| Compound | Space group | Case | Method | Remark | Result |
|---|---|---|---|---|---|
| LiMnPt$_{2}$ | I4/mmm, tetragonal | - | r2SCAN | - | computed band gap 0.00 eV |
| ZrBi$_{2}$ | Pnma, orthorhombic | - | r2SCAN | - | total magnetic moment per atom 0.00 μB per atom |
| SnSi$_{2}$O$_{5}$ | P2$_{1}$/c, monoclinic | - | r2SCAN | - | V/N 16.2 Å3/atom |
| Pa$_{3}$SbN$_{4}$ | P4/mmm, tetragonal | - | r2SCAN | - | total magnetic moment per atom 0.00 μB per atom |
| Y3Zr3CoSn2 | P-62m | - | r2SCAN | - | mass density 6.25 g/cm³; energy relative to competing phases 109 meV per atom; crystal binding energy relative to isolated atoms 4.99 eV atom⁻¹; density of states at the Fermi level 0.54 per eV per atom |
| LiY$_{2}$Ru | P4/mbm, tetragonal | - | SCAN | - | mass density 5.62 g/cm³; density of states at the Fermi level 0.57 per eV per atom |
| LaNiNH2 | P4/mmm | face: (0 0 1) | a learned potential, on slabs that it relaxed and DFT didn't | - | mean surface energy γ of the equilibrium morphology (slabs relaxed by ML force field, not by DFT) 1.33 J/m^2; percentage area of the dominant form in the equilibrium habit, from slabs optimised with a machine-learned interatomic potential and not DFT 47 %; flatness of the equilibrium crystal shape from slabs relaxed with a machine-learning potential rather than DFT 1; elongation of the equilibrium crystal shape from slabs relaxed with a machine-learned potential rather than DFT 1.13; equilibrium morphology sphericity (slabs optimised by ML potential, not by DFT) 0.92; relative area of the {001} form in the equilibrium morphology (slabs optimised with a machine-learning force field, not by DFT) 14 % |
| LiY$_{6}$Al$_{3}$Se$_{14}$ | P3, trigonal | - | r2SCAN | - | V/N 23.6 Å3/atom |
| Hf$_{5}$Re$_{3}$Hg$_{3}$ | P4/nmm, tetragonal | - | r2SCAN | - | shear modulus μ 59 GPa; elastic modulus (E) 155 GPa |
| MoNiPS2 | P3m1 | - | r2SCAN | - | V/N 16.5 Å3/atom |
| SnGeO$_{2}$F$_{4}$ | P$\bar{1}$, triclinic | - | HSE06 | - | total magnetic moment per atom 0.00 μB per atom |
| AuGaO$_{2}$ | R$\bar{3}$m, rhombohedral | - | r2SCAN | - | mass density 10.31 g/cm³; energy relative to competing phases 3 meV per atom; crystal binding energy relative to isolated atoms 4.32 eV atom⁻¹ |
| LiVSiO4 | Pnma | - | HSE06 | - | computed band gap 3.00 eV |
| Fe6AlGe | P-6m2 | - | r2SCAN | - | V/N 12.2 Å3/atom |
| Mg$_{4}$As$_{2}$O | R$\bar{3}$, rhombohedral | (10$\bar{1}$1)-oriented surface | r2SCAN+rVV10 | may be polar | E$_{surf}$ 0.76 J/m^2 |
| Ni$_{3}$CoTe$_{8}$ | Pmma, orthorhombic | - | r2SCAN | - | total magnetic moment per atom 0.00 μB per atom |